Calculated properties

compound & space group & case & theory & remark & average distance from the Ga site to its 6 nearest neighbors [angstrom] \\
\hline
GaIn$_{2}$Cu$_{3}$O$_{6}$ & C2/m, monoclinic & - & DFT-r2SCAN & - & 2.006 \\
GaBiS$_{3}$ & P2$_{1}$/m, monoclinic & - & DFT-r2SCAN & doubtful: two programs disagree under PBEsol & 2.604 \\
GaH$_{3}$ & Immm, orthorhombic & at the lattice parameters of AlH$_{3}$ & r2SCAN+D3(BJ) & doubtful & 1.740 \\
Ga2Br4ICl & Cm & - & HSE06+D3 & - & 2.550 \\
GaAlO3 & P21/m & - & DFT-HSE06 & - & 2.007 \\
Ga$_{2}$Si$_{2}$O$_{7}$ & C2/m, monoclinic & - & DFT-HSE06 & - & 2.021 \\
BiGaS$_{2}$ & P2/c, monoclinic & - & DFT-r2SCAN & - & 2.452 \\
Ga$_{2}$Ge$_{2}$O$_{7}$ & C2/m, monoclinic & - & DFT-r2SCAN & - & 2.015 \\